formula & system & method & remark & quadrupole coupling C_Q of ¹⁷O [MHz] & field-gradient asymmetry η \\
\hline
a-InGaZnO (In:Ga:Zn = 3:1:2) & O atom (bonded to 1 In, 1 Ga and 1 Zn; 2.86 Å from the defect) at an O vacancy holding one H (charge -1; as H on metal; the missing O was bonded to 1 In and 3 Zn; nearest metals Zn at 1.7 Å, Zn at 1.9 Å, In at 2.0 Å, Zn at 2.1 Å and Zn at 3.3 Å) & r2SCAN & such values missed their lab check; a learned potential made the glass; it may ionize in a larger cell; metals trap two of the electrons, and in HSE06 such forms are almost never as stable as charge +1 & 5.55 & 0.48 \\